Simulation summary

Compound, Case, Theory, Remark, Nuclear quadrupole coupling constant C_Q of ¹⁷O [MHz], EFG tensor asymmetry
amorphous InGaZnO4 (cooled at 270 K/ps), "O atom (of a hydroxyl; neighbours Ga at 2.00 Å (which has 4 O), Zn at 2.04 Å (4 O), Zn at 2.10 Å (4 O); H at 0.983 Å; 0.98 Å from the defect) at interstitial H (charge +1; as a hydroxyl; nearest metals Ga at 2.4 Å, Zn at 2.4 Å, Zn at 2.6 Å, Zn at 2.9 Å and Zn at 3.2 Å)", r2SCAN, "such values missed their lab check; a learned potential made the glass; the sign means little, as η is near 1", -5.48, 0.89